We ran PBEsol on V substituting for W (site 3 of 3) in Ti5W3C4 (R3m) (1 in 12) and found that its D(E) averaged from about 0.4 eV below to about 0.4 eV above E_F is 0.685 states/eV per atom.
When A15 AuV3 is calculated with HSE06, the D(E) averaged from about 0.4 eV below to about 0.4 eV above E_F is 0.827 states/eV per atom.
When a substitutional zirconium impurity at the titanium site (ZrTi) in MgNbTi2 (P4/mmm) (1 in 16) is calculated with r2SCAN, the energy of substitution is 0.06 eV.
We ran r2SCAN on Rh3W (P6_3/mmc) and found that its D(E) averaged from about 0.4 eV below to about 0.4 eV above E_F is 0.678 states/eV per atom.
We ran LDA on ZnCd4S5 (I-4) (remark: doubtful: it includes the strain energy of another functional's geometry) and found that its enthalpy of formation is -0.77 eV atom⁻¹.
When CuHf3 (110) (P4/mmm) (6.6 Å film) is calculated with PBEsol, the surface formation energy is 1.98 J m-2.
When a sheet of InGaS2 (Cm) (3 layers) is calculated with r²SCAN+D3(BJ) (remark: doubtful), the ionization potential (IP) is 5.77 eV.
We ran vdW-DF-cx on an ultrathin sheet of Mo2Se3Te3W (Cm) (1 layer) and found that its average electron effective mass is 0.52 mₑ.